We ran LAK on r2SCAN geometries on an O atom (bonded to 1 In and 2 Ga; 3.73 Å from the defect) at interstitial H (charge -1; as a hydroxyl; nearest metals Ga at 2.4 Å, Zn at 2.5 Å, Ga at 2.7 Å, In at 2.9 Å and Zn at 3.0 Å) in amorphous InGaZnO4 of low density (5.53 g/cm³) (remark: such values missed their lab check; a learned potential made the glass; metals trap two of the electrons, and in HSE06 such forms are almost never as stable as charge +1; includes a lasting rearrangement of the glass) and found that its nuclear quadrupole coupling constant C_Q of ¹⁷O is 3.61 MHz.